Ag5 Ca1 La4 (P4/mmm); hybrid DFT (HSE06); theoretical E_gap: 0.0 eV
Co2 N1 (Pnnm), (100) slab, t_film = 4.2 Å; TASK; theoretical E_gap: 0.0 eV
Ge1 S4 Se4 Sn3 (Pm), two-dimensional structure, 2-layer; HSE06+D3; theoretical E_gap: 1.3 eV
B2 Ir1 Ni3 (C2/m), (100) slab, t_film = 11.3 Å; hybrid DFT (HSE06); theoretical E_gap: 0.0 eV
Cr5 Mg1 Se8 (F-43m); hybrid DFT (HSE06); theoretical E_gap: 0.0 eV
Cr4 Mo3 (I4/mmm), (110) slab, t_film = 4.2 Å; DFT (LDA); theoretical E_gap: 0.0 eV
La3Ta2N6 (I4/mmm); DFT (PBEsol); theoretical E_gap: 0.0 eV
TlCO2H (Pnna), (001) slab, t_film = 11.7 Å; hybrid DFT (HSE06); theoretical E_gap: 4.3 eV